We ran r²SCAN on a Zn atom (with a share of the trapped electrons; neighbours O at 2.05, 2.11, 2.11 and 2.33 Å; nearest metal Ga at 2.41 Å; 5.27 Å from the defect) at interstitial H (charge -1; as a hydroxyl; nearest metals Ga at 2.3 Å, In at 2.6 Å, In at 2.8 Å, In at 2.8 Å and Ga at 3.0 Å) in a-InGaZnO (In:Ga:Zn = 3:1:2) (remark: such values missed their lab check; a learned potential made the glass; it may ionize in a larger cell; metals trap two of the electrons, and in HSE06 such forms are almost never as stable as charge +1) and found that its quadrupole coupling C_Q of ⁶⁷Zn is -9.7 MHz and its field-gradient asymmetry η is 0.53. We ran r2SCAN on r2SCAN+rVV10 geometries on a Cl atom (no bond to the surface; accepting an H bond from O) of reacted Cl2 (split into Cl (on Ge) and Cl (with no bond to the surface)) on OH- and H-passivated Ge(100)-2×1 (one of each per dimer, OH lining one side of the row and H the other) (0.78 nm⁻² coverage) (remark: other products may be lower) and found that its Bader charge of Cl (ground state) is -0.70 e, its Bader charge of Cl (with the core hole, counting its charge) is -0.01 e and its adsorbate's gain of Bader electrons with the core hole (which overstates the charge transfer) is 0.29. When the point defect Zr<sub>Al</sub> in wurtzite aluminium nitride (P6<sub>3</sub>mc, no. 186) (charge -1, spin 1, about C3v symmetry, nucleus: Al with 4 N at 1.89 to 1.92 Å, 4.58 Å from the atom with the most spin) is calculated with DD-PBE0 on HSE06 geometries (remark: the isotropic part lacks core polarization), the isotropic ²⁷Al hyperfine coupling a is -2.64 MHz and the axial ²⁷Al hyperfine coupling b (A∥ = a + 2b) is -0.19 MHz. When gaseous SiH(N(CH3)2)(NH2)2 is calculated with ωB97X-D3(BJ), the dipole moment is 0.78 D. We ran PBEsol on bulk fcc Cu without defects (loaded normal to the (551) plane at 0 K, laterally constrained and unsheared, in its minimal cell (no slip allowed)) (remark: not checked against measurements) and found that its ideal tensile strength (the highest normal stress) is 23.0 GPa. When migration of the F interstitial in tantalum diboride (TaB<sub>2</sub>) (P6/mmm, no. 191) (F adjacent to 2 B at the highest saddle for diffusion parallel to the (001) plane) is calculated with r²SCAN (remark: the real crystal is probably full of vacancies, unlike this ideal one), the vibrational energy ħω of F in the fixed host (lower of two modes across the path) is 63 meV and the vibrational energy ħω of F in the fixed host (higher of two modes across the path) is 70 meV. We ran PBEsol on HSE06 geometries on a Si vacancy (charge 0; 7.7 Å into the Si0.5Ge0.5 from the interface; nearest its centre are Ge at 2.0 Å, Si at 2.1 Å and Si at 2.1 Å) in a stack of pseudomorphic Si0.5Ge0.5 on Si(001) (remark: atoms' shifts narrowly missed their lab check; one small model of the interface) and found that its initial-state Ge 2p binding-energy shift caused by the defect (one atom 2.0 Å from the defect's centre) is 0.09 eV, its initial-state Si 2p binding-energy shift caused by the defect (mean over 2 atoms 2.1 Å from the defect's centre) is 0.40 eV, its initial-state Ge 2p binding-energy shift caused by the defect (one atom 2.1 Å from the defect's centre) is 0.02 eV, its initial-state Si 2p binding-energy shift caused by the defect (one atom 3.5 Å from the defect's centre) is 0.31 eV, its initial-state Ge 2p binding-energy shift caused by the defect (mean over 2 atoms 3.5 Å from the defect's centre) is 0.11 eV and its initial-state Si 2p binding-energy shift caused by the defect (one atom 3.6 Å from the defect's centre) is 0.26 eV. We ran r²SCAN on an In atom (bonded to 6 O; to 5 O without the defect; 3.00 Å from the defect) at interstitial H (charge -1; as a hydroxyl; nearest metals Zn at 2.4 Å, Zn at 2.5 Å, In at 2.7 Å, In at 2.8 Å and In at 3.0 Å) in a-InZnO (In:Zn = 2:1) (remark: such values missed their lab check, which had only other elements; a learned potential made the glass; metals trap two of the electrons, and in HSE06 such forms are almost never as stable as charge +1; includes a lasting rearrangement of the glass) and found that its quadrupole coupling C_Q of ¹¹⁵In is -168 MHz and its field-gradient asymmetry η is 0.30.